formula & functional & remark & forward barrier Ea,fwd, referenced to the adsorbed reactant [eV] & transition-state energy referenced to the vapor-phase reactant [eV] \\
\hline
Si3H8* → SiH3SiH2* + SiH3* step on the Si-terminated IrSi(011) surface, indexed with b < a < c & optB88-vdW//rev-vdW-DF2 & the same calculation in rev-vdW-DF2 missed its lab check; it probably has a faster way to split; only an estimate, as no saddle converged & 0.29 & -0.34 \\